Calculated properties

We ran transition-state theory on rev-vdW-DF2//r2SCAN+rVV10 on the reaction HfCl4 → HfCl3* + Cl* at a full inhibitor layer of methanethiol (bound by MeSH → CH3S* + ½ H2; 8.1 per nm²), less one molecule per cell, on bare (110) face of tungsten (1.48 nm² cell, gas at 10 Pa) (remark: not checked against measurements; a higher saddle may lie on the way; a lower path may exist; a product has no bond to the surface, and might desorb; an unconfirmed saddle; other bonds change too; the inhibitors move aside, over an unknown barrier; the reference layer relaxed to a lower form; with estimated vibrations) and found that its log10 of the backward rate constant (s⁻¹) at 250 °C is 11.6. When the reaction O-H* + Mo(PhEt)2 → O-Mo(PhEt)(PhEt·H)* (Mo(PhEt)2 = bis(ethylbenzene)molybdenum) at a full inhibitor layer of bis(dimethylamino)dimethylsilane (bound by SiMe2(NMe2)2 + H* → SiC4H12N* + C2H7N; 1.8 per nm²), less one molecule per cell, on OH-terminated amorphous Al2O3 (7.2 OH nm⁻²) (1.11 nm² cell, gas at 10 Pa) is calculated with transition-state theory on HSE06-D3(BJ)//r2SCAN+rVV10 (remark: not checked against measurements; an unconfirmed saddle; one patch of a glass that a learned potential made; the slab has a lower form; with estimated vibrations), the log10 of the backward rate constant (s⁻¹) at 250 °C is 9.7. We ran transition-state theory on rev-vdW-DF2//r2SCAN+rVV10 on the reaction HfCl4 → HfCl3* + Cl* at a full inhibitor layer of trimethoxy(propyl)silane (bound by Si(nPr)(OMe)3 → SiC5H13O2* + CH3O*; 1.7 per nm²) on clean TiN(100) surface (1.78 nm² cell, gas at 10 Pa) (remark: not checked against measurements; from a constrained structure, not a true saddle; with estimated vibrations) and found that its log10 of the backward rate constant (s⁻¹) at 250 °C is 3.6 and its base-10 logarithm of the reactive sticking coefficient, 250 °C is 0.0. We ran transition-state theory on optB88-vdW//r2SCAN+rVV10 on the reaction Ru(tmm)(CO)3 → Ru(tmm)(CO)2* + CO* (Ru(tmm)(CO)3 = tricarbonyl(trimethylenemethane)ruthenium) at a full inhibitor layer of trichloro(propyl)silane (bound by Si(nPr)Cl3 → SiC3H7Cl* + 2 Cl*; 1.3 per nm²), less one molecule per cell, on bare (0001) face of ruthenium (1.57 nm² cell, gas at 10 Pa) (remark: not checked against measurements; the inhibitors move aside, over an unknown barrier; with estimated vibrations) and found that its log10 of the backward rate constant (s⁻¹) at 250 °C is 10.9 and its lg(rf / s⁻¹) per site, reverse reaction excluded, T = 250 °C is 4.2.